We ran r²SCAN on CuAs2Cl (R3m) (remark: without LO-TO splitting) and found that its highest zone-center phonon frequency is 329 cm-1.
When Na3PO2S2 (Fmm2) is calculated with HSE06, the calculated band gap is 4.56 eV.